## single Ga atom on free-standing monolayer 1H-MoSe2 with a V_MoSe3 vacancy complex (one Mo and three neighbouring Se, cut from the upper face)
rev-vdW-DF2 on r2SCAN+rVV10 geometries results
remark: not checked against measurements; a trap on the path costs more to leave; from below, a trap on the path costs more to leave; leaving the opening costs more
barrier to pass through the sheet from where it lands (from above): 0.17 eV
barrier to pass through the sheet from where it lands (from below): 0.08 eV

## one Zr atom on a free-standing octahedral (1T) ZrS2 monolayer missing one S atom from the upper face and a nearest S atom from the lower face
HSE06+rVV10 on r2SCAN+rVV10 geometries results
remark: not checked against measurements; the empty opening is metastable; assumes that the spin changes freely
barrier to pass through the sheet from where it lands: 1.96 eV
barrier to pass through the sheet from its deepest site: 2.40 eV

## one N atom on suspended 1H-MoS2 monolayer with a closest-spaced top–bottom pair of S vacancies
HSE06-D3(BJ) on r2SCAN+rVV10 geometries results
remark: r2SCAN+rVV10 missed the one such barrier measured; bonds of the sheet break open; only between two bound sites, not for getting free; leaving the opening costs more; partly strain, at r2SCAN+rVV10's lattice constant
barrier to pass through the sheet from where it lands: 0.30 eV

## one Ca atom on free-standing pristine monolayer 1H-MoSe2
r2SCAN+rVV10 results
remark: not checked against measurements; assumes that the spin changes freely
barrier to pass through the sheet from where it lands: 3.95 eV

## isolated Cr adatom on free-standing 1H-phase monolayer MoS2 with one S vacancy in the top surface, strained biaxially by +2% (tensile)
r2SCAN+rVV10 results
remark: not checked against measurements; the top is a crossing of two electronic states; assumes that the spin changes freely
barrier to pass through the sheet from where it lands (from above): 3.81 eV
barrier to pass through the sheet from where it lands (from below): 2.89 eV

## F-graphene system (single atom, defect-free sheet, no substrate)
r2SCAN+rVV10 results
remark: r2SCAN+rVV10 missed the one such barrier measured; bonds of the sheet break open; the atom probably desorbs more easily than it passes
barrier to pass through the sheet from where it lands: 9.28 eV

## one N atom on free-standing graphene with a six-carbon vacancy (one hexagon) functionalized with 6 H atoms, one per rim carbon
r2SCAN+rVV10 results
remark: r2SCAN+rVV10 missed the one such barrier measured; bonds of the sheet break open
barrier to pass through the sheet from where it lands: 0.89 eV
energy relative to the free atom (at the transition state for passing through): -0.48 eV
energy relative to ½ N2 (at the transition state for passing through): 4.29 eV
energy relative to an adatom on the pristine sheet (at the transition state for passing through): -0.03 eV

## one H atom on suspended 1H-MoS2 monolayer with a closest-spaced top–bottom pair of S vacancies
HSE06-D3(BJ) on r2SCAN+rVV10 geometries results
remark: r2SCAN+rVV10 missed the one such barrier measured; only between two bound sites, not for getting free; leaving the opening costs more; partly strain, at r2SCAN+rVV10's lattice constant
barrier to pass through the sheet from where it lands: 0.35 eV

## lone cesium adatom on suspended monolayer 1H-MoTe2 with a molybdenum monovacancy
rev-vdW-DF2 on r2SCAN+rVV10 geometries results
remark: not checked against measurements; assumes that the spin changes freely
barrier to pass through the sheet from where it lands: 4.01 eV

## single Zr adatom on free-standing graphene with a divacancy whose reconstruction gives three five-membered and three seven-membered rings
HSE06+rVV10 on r2SCAN+rVV10 geometries results
remark: not checked against measurements; a trap on the path costs more to leave; assumes that the spin changes freely
barrier to pass through the sheet from where it lands: 4.50 eV

## one In atom on free-standing monolayer 1H-MoS2 with one S vacancy in the upper face, at 2% biaxial tension
HSE06+rVV10 on r2SCAN+rVV10 geometries results
remark: not checked against measurements; the top is a crossing of two electronic states
barrier to pass through the sheet from where it lands (from above): 5.32 eV
barrier to pass through the sheet from where it lands (from below): 4.95 eV

## one Hf atom on a free-standing 1H-TaS2 sheet with an O impurity on one S site of the upper surface
r2SCAN+rVV10 on rev-vdW-DF2 geometries results
remark: not checked against measurements; noisy, as this method makes the sheet falsely magnetic
barrier to pass through the sheet from where it lands (from above): 3.35 eV
barrier to pass through the sheet from where it lands (from below): 2.89 eV

## one Ta atom on free-standing monolayer 1H-MoS2 with two S vacancies, one in each face and as close as they can be, at 6% biaxial tension
rev-vdW-DF2 on r2SCAN+rVV10 geometries results
remark: not checked against measurements; leaving the opening costs more
barrier to pass through the sheet from where it lands: 1.24 eV

## one Pb atom on a free-standing InSe monolayer missing one Se atom from its upper face
RPBE on r2SCAN+rVV10 geometries results
remark: not checked against measurements; assumes that the spin changes freely
barrier to pass through the sheet from where it lands (from above): 1.48 eV
barrier to pass through the sheet from where it lands (from below): 1.65 eV

## one Fe atom on a free-standing 1H-WS2 sheet with an O impurity on one S site of the upper surface
HSE06+rVV10 on r2SCAN+rVV10 geometries results
remark: not checked against measurements; the path crosses beside the opening; assumes that the spin changes freely
barrier to pass through the sheet from where it lands (from above): 2.75 eV
barrier to pass through the sheet from where it lands (from below): 2.46 eV

## individual Zr atom on a free-standing 1H-MoSe2 membrane with a hole of one Mo atom and the six Se atoms bonded to it
r2SCAN+rVV10 results
remark: not checked against measurements; the empty opening is metastable; a trap on the path costs more to leave; leaving the opening costs more
barrier to pass through the sheet from where it lands: 0.00 eV

## one Pb atom on free-standing monolayer 1H-MoS2 with a 21.8° tilt boundary of pentagons and heptagons, with Mo-Mo bonds
HSE06+rVV10 on r2SCAN+rVV10 geometries results
remark: not checked against measurements
barrier to pass through the sheet from where it lands: 4.13 eV

## one Se atom on free-standing graphene with a six-atom hole (one ring) whose 6 rim atoms each carry one H
rev-vdW-DF2 on r2SCAN+rVV10 geometries results
remark: r2SCAN+rVV10 missed the one such barrier measured; the atom probably desorbs more easily than it passes; partly strain, at r2SCAN+rVV10's lattice constant
barrier to pass through the sheet from where it lands: 1.09 eV

## one B atom on free-standing monolayer h-BN with a four-atom hole (one N and its three neighbours)
r2SCAN+rVV10 results
remark: r2SCAN+rVV10 missed the one such barrier measured; the atom falls into the opening, which then holds it; leaving the opening costs more; changing places with one of the sheet's atoms may be far easier
barrier to pass through the sheet from where it lands: 0.00 eV

## one H atom on free-standing graphene with a six-atom hole (one ring) whose 6 rim atoms each carry one H
HSE06-D3(BJ) on r2SCAN+rVV10 geometries results
remark: r2SCAN+rVV10 missed the one such barrier measured; changing places with one of the sheet's atoms may be far easier; changing places with one of the sheet's atoms is probably far easier; partly strain, at r2SCAN+rVV10's lattice constant
barrier to pass through the sheet from where it lands: 2.14 eV
energy relative to the free atom (at the transition state for passing through): 0.18 eV
energy relative to ½ H2 (at the transition state for passing through): 2.44 eV
energy relative to an adatom on the pristine sheet (at the transition state for passing through): 0.95 eV

## one H atom on free-standing monolayer h-BN with a single N vacancy, the relaxed defect's two sides differ, and one is called the upper
RPBE-D3(0) on r2SCAN+rVV10 geometries results
remark: r2SCAN+rVV10 missed the one such barrier measured; only between two bound sites, not for getting free; leaving the opening costs more; partly strain, at r2SCAN+rVV10's lattice constant
barrier to pass through the sheet from where it lands (from above): 1.92 eV
barrier to pass through the sheet from where it lands (from below): 1.93 eV

## one Cr atom on free-standing pristine monolayer h-BN, at 2% biaxial tension
RPBE on r2SCAN+rVV10 geometries results
remark: not checked against measurements; assumes that the spin changes freely
barrier to pass through the sheet from where it lands: 5.54 eV